Calculated properties

Crystal & Space group & System & Theory & Remark & Result \\
\hline
rhombohedral LaAlO3 & R-3c & Mg on Al's site next to a vacancy of O, charge -1, atom: Al with 5 O at 1.91 Å, 1.9 Å from the defect & r2SCAN ΔSCF & such values missed their lab check, which had only other elements & Al 2p binding energy shift with respect to the pristine bulk -0.67 eV; initial-state contribution to the Al 2p core-level shift relative to the perfect crystal -0.11 eV; screening contribution to the Al 2p binding-energy shift with respect to the pristine crystal -0.56 eV \\
alpha-Al2O3 & R-3c & C on Al's site next to Ge on Al's site, charge 0, atom: Al with 6 O at 1.86 to 2.19 Å and 1 C at 2.10 Å, 2.1 Å from the defect & r2SCAN ΔSCF & such values missed their lab check, which had only other elements & Al 2p binding energy shift with respect to the pristine bulk -0.16 eV; initial-state contribution to the Al 2p core-level shift relative to the perfect crystal -0.01 eV; screening contribution to the Al 2p binding-energy shift with respect to the pristine crystal -0.15 eV \\
wurtzite aluminium nitride & - & complex of a zirconium substitutional on aluminum and an oxygen substitutional on nitrogen, charge -2, atom: Al with 1 O at 1.86 Å and 3 N at 1.93 to 1.97 Å, 1.9 Å from the defect & PBEsol ΔSCF on r2SCAN geometries & such values missed their lab check, which had only other elements & Al 2p binding energy shift with respect to the pristine bulk -1.26 eV \\